formula & space group & system & method & remark & result \\
\hline
Hf$_{2}$TiSe$_{4}$Te$_{2}$ & P3m1 & - & r2SCAN+rVV10 & - & near-Fermi-level density of states (DOS, window half-width ≈ 0.2 eV) 0.263 states/eV per atom \\
CuPt-ordered InGaSb2 & R3m & - & r2SCAN & without LO-TO splitting & top zone-centre optical mode 209 cm^-1 \\
Fe$_{2}$HgP$_{2}$O$_{8}$ & Fddd & - & PBE+U & - & largest atomic spin magnetic moment 3.760 μ_B \\
TaNb$_{5}$N$_{6}$ & P-6m2 & at a pressure of 20 GPa & PBE & - & volume change -5.399 % \\
ordered Hf$_{0.5}$Zr$_{0.5}$N & P-6m2 & - & PET-OMAD-S (machine-learned potential) & - & bulk modulus K 236 GPa \\
ordered Cd$_{0.5}$Mg$_{0.5}$Te & P3m1 & - & PBEsol & doubtful & static ε$_{r}$ 9.4 \\
In$_{3}$P$_{2}$Sb & I-4m2 & at a pressure of 3 GPa & PBEsol & - & a-axis length 4.246 Å; lattice constant c 17.93 Å; mass density 5.426 g/cm3; mean NN distance 2.567 Å; minimum distance from P to its nearest neighbors 2.535 Å; longest P–neighbour distance in the first coordination sphere 2.537 Å \\
Sc$_{2}$ZnSe$_{4}$ spinel & - & - & LDA & doubtful: it includes the strain energy of another functional's geometry & ΔH$_{f}$ -1.43 eV per atom \\